Computed values

formula  symmetry  method  remark  result
V6CN5  P-3m1  PET-OMat-S (machine-learned potential)  -  G_H 143.7 GPa; E_Hill 369.4 GPa; c11 463.1 GPa; c12 189.8 GPa; c13 208.3 GPa; c33 445.3 GPa
ZrAuZnSn  Pmmm  PET-OMat-S (machine-learned potential)  -  G_H 40.98 GPa; E_Hill 107.9 GPa; VRH Poisson's ratio 0.316; polycrystalline P-wave velocity 3.883 km/s; aggregate shear-wave velocity V_S 2.012 km/s; θ_D from the mean sound velocity 249.7 K
LaSbO4  I41/a  MACE-MPA-0 (machine-learned potential)  -  G_H 25.88 GPa; E_Hill 72.27 GPa; c11 185.5 GPa; c12 113.2 GPa; c13 75.94 GPa; c33 157.7 GPa
AlAsGeSe  P3m1  MACE-MPA-0+D3(BJ) (machine-learned potential)  -  G_H 19.04 GPa; E_Hill 47.89 GPa; c11 98.64 GPa; c12 30.82 GPa; c13 10.11 GPa; c33 37.54 GPa
Be2Cd2S3Te  R3m  PET-OMat-S (machine-learned potential)  -  G_H 22.12 GPa; E_Hill 58.88 GPa; c11 81.60 GPa; c12 43.56 GPa; c13 37.97 GPa; c33 126.4 GPa
AgCu5  Pmmm  MACE-MPA-0 (machine-learned potential)  -  G_H 37.77 GPa; E_Hill 102.4 GPa; VRH Poisson's ratio 0.356; polycrystalline P-wave velocity 4.329 km/s; aggregate shear-wave velocity V_S 2.048 km/s; θ_D from the mean sound velocity 291.2 K
ScPt7  Fm-3m  MACE-MPA-0 (machine-learned potential)  -  G_H 63.08 GPa; E_Hill 172.4 GPa; c11 270.4 GPa; c12 187.5 GPa; c44 83.64 GPa; VRH Poisson's ratio 0.366
trimanganese silicide (Mn3Si)  Pm-3n  DFT-HSE06  doubtful  G_H 62.92 GPa; E_Hill 143.3 GPa; c11 189.4 GPa; c12 4.38 GPa; c44 48.39 GPa; VRH Poisson's ratio 0.139
Li2TlCl3  Immm  PET-MAD-S 1.6 (machine-learned potential)  -  G_H 13.12 GPa; E_Hill 34.02 GPa; VRH Poisson's ratio 0.297; polycrystalline P-wave velocity 3.375 km/s; aggregate shear-wave velocity V_S 1.814 km/s; θ_D from the mean sound velocity 213.5 K
MgCdPbSiPAs3  P1  SevenNet-0 (machine-learned potential)  -  G_H 10.34 GPa; E_Hill 28.85 GPa; highest zone-center phonon frequency of the computed cell 417.9 cm-1; mixing energy relative to Mg2PbSiPAs3 and Cd2PbSiPAs3 in the P1 structure -1.114 meV atom⁻¹; VRH Poisson's ratio 0.396; polycrystalline P-wave velocity 3.525 km/s
ZrWV4  F-43m  MACE-MPA-0 (machine-learned potential)  -  G_H 60.74 GPa; E_Hill 165.0 GPa; c11 259.5 GPa; c12 160.6 GPa; c44 69.72 GPa; VRH Poisson's ratio 0.358
AgLaYAl  F-43m  MACE-MPA-0 (machine-learned potential)  -  G_H 25.26 GPa; E_Hill 65.56 GPa; c11 75.86 GPa; c12 43.18 GPa; c44 33.82 GPa; VRH Poisson's ratio 0.298
Zn5S3Te2  Imm2  PET-OMat-S (machine-learned potential)  -  G_H 28.27 GPa; E_Hill 72.07 GPa; VRH Poisson's ratio 0.275; polycrystalline P-wave velocity 4.368 km/s; aggregate shear-wave velocity V_S 2.434 km/s; θ_D from the mean sound velocity 281.3 K
Ba4Ag2AsP  P2/m  DFT-PBEsol  -  G_H 12.11 GPa; E_Hill 30.99 GPa; VRH Poisson's ratio 0.280; polycrystalline P-wave velocity 2.858 km/s; aggregate shear-wave velocity V_S 1.580 km/s
Y3LiAl2  P4/mmm  PET-MAD-S 1.6 (machine-learned potential)  -  G_H 30.64 GPa; E_Hill 74.29 GPa; c11 71.76 GPa; c12 33.24 GPa; c13 29.70 GPa; c33 60.64 GPa
MgHg4Se5  I-4  DFT-PBEsol  -  G_H 14.08 GPa; E_Hill 38.62 GPa; c11 65.27 GPa; c12 40.33 GPa; c13 45.11 GPa; c33 60.06 GPa